Simulation summary

PET-OMat-S (machine-learned potential) predicts that the (100) surface plane of C<sub>4</sub>MoTi<sub>3</sub> [I4/mmm, tetragonal] (10.7 Å thick layer) has a surface energy of 1.36 J/m2.
PBEsol predicts that the (111) surface plane of In<sub>2</sub>OSc<sub>6</sub> [Fm-3m, cubic] (10.3 Å thick layer) has a surface energy of 1.38 J/m2.
optB88-vdW predicts that the (110) surface plane of GaPdY<sub>2</sub> [Fm-3m, cubic] (12.4 Å thick layer) (remark: doubtful: it includes the strain energy of another functional's geometry) has a surface energy of 1.13 J/m2.
r2SCAN gives the (010) surface plane of C<sub>6</sub>Hf<sub>5</sub>Ta [C2/m, monoclinic] (14.6 Å thick layer) a surface energy of 3.74 J/m2.
PBEsol gives the (010) surface plane of LuNi [Pnma, orthorhombic] (4.0 Å thick layer) a surface energy of 1.55 J/m2.
LDA predicts that the (11-20) surface of MgZn2N2 [P-3m1] (5.0 Å film) (remark: doubtful: it includes the strain energy of another functional's geometry) has a surface energy of 2.05 J/m2.
HSE06 gives the (001) surface plane of AgAs<sub>2</sub> [P2<sub>1</sub>/c, monoclinic] (11.6 Å thick layer) (remark: doubtful: it includes the strain energy of another functional's geometry) a surface energy of 0.79 J/m2.
HSE06 gives the (100) surface plane of Mg<sub>2</sub>Te<sub>5</sub>Zn<sub>3</sub> [I-4m2, tetragonal] (6.6 Å thick layer) a surface energy of 0.32 J/m2.
MACE-MPA-0+D3(BJ) (machine-learned potential) gives the (100) surface of K2NaSbO4 [I-4] (12.2 Å film) a surface energy of 0.46 J/m2.
HSE03 gives the (100) surface plane of Ge<sub>2</sub>NiTi [P4/nmm, tetragonal] (3.7 Å thick layer) (remark: doubtful: it includes the strain energy of another functional's geometry) a surface energy of 1.24 J/m2.
PBEsol predicts that the (110) surface plane of O<sub>8</sub>Ru<sub>3</sub>Sr<sub>2</sub> [C2/m, monoclinic] (16.2 Å thick layer) (remark: doubtful) has a surface energy of 0.81 J/m2.
r2SCAN gives the (11-20) surface plane of In<sub>5</sub>N<sub>4</sub>P [R3m, rhombohedral] (3.6 Å thick layer) a surface energy of 0.87 J/m2.
HSE06 gives the (110) surface of Mn2Fe3Pd3Ni2 [P4mm] (7.6 Å film) (remark: not the ground state; doubtful: it includes the strain energy of another functional's geometry) a surface energy of 1.46 J/m2.
SCAN+rVV10 gives the (010) surface plane of Al<sub>8</sub>GeIr<sub>2</sub> [C2/m, monoclinic] (21.4 Å thick layer) (remark: doubtful: it includes the strain energy of another functional's geometry) a surface energy of 1.62 J/m2.
r2SCAN+SOC predicts that the (11-20) surface of MgZrO3 [R-3] (10.7 Å film) (remark: doubtful: it includes the strain energy of another functional's geometry) has a surface energy of 1.68 J/m2.
PET-OMat-S (machine-learned potential) predicts that the (11-20) surface plane of Br<sub>6</sub>CsGeSc [P312, trigonal] (14.0 Å thick layer) has a surface energy of 0.08 J/m2.